Calculated properties

## PbBi, slab cut parallel to the (001) plane, thickness of about 13 Å, with substitution of the outermost Pb by Cd
PBEsol results
work function: 4.29 eV

## MgNSe$_3$, $\mathrm{Se_{Mg}}$ (q = 0) in a sheet, 30-site supercell
PBEsol results
remark: doubtful
work function: 4.97 eV

## VW (Cmmm), (010) surface, 4.4 Å film
PBE results
work function: 4.64 eV

## orthorhombic HfWCo$_2$Si$_2$(010) surface (Pmc2$_1$, orthorhombic), 21.2 Å thick layer
AM05 results
work function: 3.45 eV